First-principles data

a-InGaZnO4 (cooling rate 3 K/ps), Zn atom (bonded to 5 O at 2.00 to 2.27 Å), defect-free, melt-quenched sample 4 by HSE06 on r2SCAN geometries (remark: such values missed their lab check; a learned potential made the glass) -> ⁶⁷Zn quadrupolar coupling constant C_Q -20.8 MHz